DFT (r2SCAN) gives NaLuS2 in R-3m a density of 5.04 g/cm3, an energy relative to competing phases of -175 meV/atom and a cohesive energy per atom of 4.93 eV/atom. r2SCAN+D4 gives Cl2O4 in P21 a volume per atom of 16 Å^3/atom. DFT (r2SCAN) gives Tl2PtF6 in Fm-3m a r2SCAN electronic dielectric constant of 2.92. DFT (PBE) gives NH4Cl in R3m a formation energy per atom of -0.6 eV/atom. As measured, NH4Cl (sal ammoniac, Pm-3m) has a formation enthalpy of -75.15 kcal/mol. r2SCAN+U gives Cr₂OsO₆ in P4₂/mnm, no. 136 a density of 7.12 g/cm3 and a DOS(E_F) of 0.362 per eV per atom. DFT (PBE) predicts that TiSiSb in P4/nmm, no. 129 has a volume per atom of 18 Å^3/atom. DFT (PBE) predicts that ErIrSn in P-62m has a formation energy per atom of -0.8 eV/atom. r2SCAN+U gives LiMnFeO₄ in Cc, no. 9 a largest atom-resolved magnetic moment of 3.93 μ_B, a saturation magnetic polarisation J_s of 0.34 T and an E(lowest non-FM order) − E(FM) of -36 meV per magnetic atom. optB86b-vdW predicts that LaHBr2 in P63/mmc has a computed electronic band gap of 3.6 eV. DFT (r2SCAN) gives TaAuZn in F-43m a q_Bader(Au) of -1.77 e. DFT (r2SCAN) predicts that Li₂MnSn in P4/nmm, no. 129 has a formation energy per atom of -0.3 eV/atom. hybrid DFT (HSE06) gives CsBH4S4 in P4/n a computed minimum direct band gap of 5.36 eV. r2SCAN+rVV10 gives NiV₂Br₆ in R3̄, no. 148 an exchange splitting of the conduction band minimum of 0.00 eV. r2SCAN+rVV10 gives Ba₃LaAs₃ in R3c, no. 161 a net magnetic moment μ of 0.0 μ_B/atom. DFT (r2SCAN) predicts that sodium tetrafluoroferrate (NaFeF₄) in P2₁/c, no. 14 has a largest atom-resolved magnetic moment of 3.94 μ_B, a saturation magnetic polarisation J_s of 0.00 T and an E(lowest non-FM order) − E(FM) of -89 meV per magnetic atom. DFT (PBE) predicts that filled skutterudite BaRu₄As₁₂ has a formation energy per atom of -0.4 eV/atom. r2SCAN+U gives CsLi₂FeF₆ in R3̄m, no. 166 a formation energy per atom of -2.9 eV/atom. DFT (r2SCAN) gives MnPdGa in P6₃/mmc, no. 194 a volume per atom of 15 Å^3/atom. the learned potential PET-OMATPES, at its own relaxed structure and not DFT's predicts that La₇Ni₈Zn₁₄ in Fm3̄m, no. 225 has a MLIP-relaxed volume of 18.28 Å^3/atom, a MLIP formation energy (MLIP-relaxed structures) of -0.314 eV/atom and a formation energy with respect to competing phases, with relaxations and energies from the same ML interatomic potential of 92 meV/atom. DFT (r2SCAN) predicts that BaMnSbF in P4/nmm has a G-modulus of 26 GPa and a Young's modulus of elasticity of 66 GPa. hybrid DFT (HSE06) predicts that Na₂LiAl₃P₄ in P4̄m2, no. 115 has a net magnetic moment μ of 0.0 μ_B/atom. isotropic Eliashberg theory in PBEsol gives SrAlSi in P6̄m2, no. 187 a T_c (isotropic Migdal–Eliashberg) of 4.5 K. Experiment gives SrAlSi (phase not stated) a superconducting temperature of 5.1 K. r2SCAN+rVV10 gives Tl2PdCl4F2 in I4/mmm a formation energy per atom of -1.2 eV/atom. DFT (r2SCAN) predicts that LaNiP in P63/mmc has a bulk modulus K of 114 GPa.